Co1 Pd1 [Pmmn], +0.75% biaxial strain in the (010) plane by MEAM (force field) (remark: doubtful: it relaxed to a cell whose proportions differ from the given one's by over 8%) → atomic volume 13.2 Å³ per atom
Al2 Ba1 Hf1 O6 [R32] by GLLB-SC → calculated lowest direct bandgap 5.782 eV